HSE06 ΔSCF run on amorphous Al2O3 on an amorphous SiO2 substrate, O atom (bonded to 1 Si at 1.69 Å and 2 Al at 1.87 to 1.88 Å; 2.8 Å from the defect's centre; 0.1 Å into the amorphous SiO2 from the interface) at an O vacancy with added 2 H (charge +2; 1.8 Å into the amorphous Al2O3 from the interface) in a stack (remark: atoms' shifts narrowly missed their lab check; one small model of the interface; includes a wider rearrangement of the stack; includes this model's interface dipole) finished: O 1s CLS vs. mean BE inside defect-free a-Al2O3 = 2.03 eV
PBEsol ΔSCF on r2SCAN geometries run on A-lanthanum sesquioxide, defect pair of a F-on-O substitution and a Zr-on-La substitution (FO–ZrLa), charge +2, on the O site with 6 La at 2.73 Å, atom: O with 1 Zr at 2.17 Å, 4 La at 2.70 to 2.88 Å and 2 O at 2.76 to 2.80 Å, 2.2 Å from the defect (remark: such values missed their lab check) finished: oxygen 1s core-electron binding energy minus its value at the same site in the defect-free lattice = 0.47 eV, O 1s XPS chemical shift vs. the mean of all oxygen sites in the defect-free crystal = 0.21 eV
HSE06 ΔSCF run on amorphous Al2O3 on an amorphous In3GaZn2O8 substrate, O atom (bonded to 1 Ga at 1.84 Å, 1 Zn at 1.96 Å and 1 In at 2.05 Å; 1.5 Å from the defect's centre; 5.9 Å into the amorphous In3GaZn2O8 from the interface) at an O vacancy (charge 0; 6.8 Å into the amorphous In3GaZn2O8 from the interface) in a stack (remark: atoms' shifts narrowly missed their lab check; one small model of the interface; includes a wider rearrangement of the stack; atoms move off their sites) finished: O 1s CLS vs. the same atom with the defect absent = -0.55 eV
r2SCAN ΔSCF on HSE06 geometries run on amorphous Al2O3 on amorphous InGa3Zn2O8, O atom (bonded to 1 Al at 1.78 Å, 1 Ga at 1.87 Å and 1 In at 2.35 Å; bonded to the added Al; 3.9 Å into the amorphous InGa3Zn2O8 from the interface) at Al on Ga's site (charge 0; 2.1 Å into the amorphous InGa3Zn2O8 from the interface) in a stack (remark: atoms' shifts narrowly missed their lab check; one small model of the interface) finished: O 1s CLS vs. mean BE inside defect-free a-InGa3Zn2O8 = -0.17 eV
PBEsol ΔSCF on HSE06 geometries run on amorphous HfO2 on an amorphous In2O3 substrate, O atom (bonded to 3 In at 2.08 to 2.19 Å; 3.0 Å from the defect's centre; 3.1 Å into the amorphous In2O3 from the interface) at an In vacancy with added 3 H (charge +2; 3.5 Å into the amorphous In2O3 from the interface) in a stack (remark: atoms' shifts narrowly missed their lab check; one small model of the interface; includes a wider rearrangement of the stack) finished: O 1s CLS vs. the same atom with the defect absent = 0.16 eV, initial-state part of the defect-induced O 1s BE shift (same atom, with vs. without the defect) = 0.06 eV, O 1s chemical shift due to final-state effects, relative to the same atom in the defect-free system = 0.10 eV
r2SCAN ΔSCF run on amorphous mixed oxide of indium, gallium and zinc in the atomic proportions 3:2:1, O atom (of a hydroxyl; neighbours Zn at 1.97 Å (which has 5 O), Zn at 2.16 Å (4 O), In at 2.22 Å (6 O); H at 0.984 Å; 0.98 Å from the defect) at interstitial H (charge +1; as a hydroxyl; nearest metals Zn at 2.4 Å, In at 2.5 Å, Zn at 2.5 Å, Ga at 2.6 Å and Zn at 2.7 Å) (remark: a learned potential made the glass; without the cell's charged background, about 0.2 eV higher per unit of positive charge) finished: ΔEB(O 1s) with respect to the pristine-film O average = 1.68 eV
r2SCAN ΔSCF run on monoclinic hafnium(IV) oxide [No. 14], defect pair of a La-on-Hf substitution and H at an interstitial site (La_{Hf}–H_{i}), charge 0, atom: O with 2 Hf at 1.98 to 2.10 Å and 1 La at 2.24 Å, 2.2 Å from the defect (remark: such values missed their lab check) finished: oxygen 1s core-electron binding energy minus its value at the same site in the defect-free lattice = -0.37 eV, O 1s XPS chemical shift vs. the mean of all oxygen sites in the defect-free crystal = -0.62 eV, O 1s initial-state CLS vs. the equivalent site in defect-free bulk = -0.35 eV, final-state contribution to the O 1s core-level shift relative to the same site in the perfect crystal = -0.02 eV
HSE06 ΔSCF run on amorphous SiO2 on amorphous InGaZnO4, O atom (bonded to 1 O at 1.43 Å and 1 Si at 1.65 Å with an angle of 107°; bonded to the added O; 1.2 Å into the amorphous SiO2 from the interface) at interstitial O (charge 0; 1.6 Å into the amorphous SiO2 from the interface) in a stack (remark: atoms' shifts narrowly missed their lab check; one small model of the interface; includes this model's interface dipole) finished: O 1s CLS vs. mean BE inside defect-free a-InGaZnO4 = 3.12 eV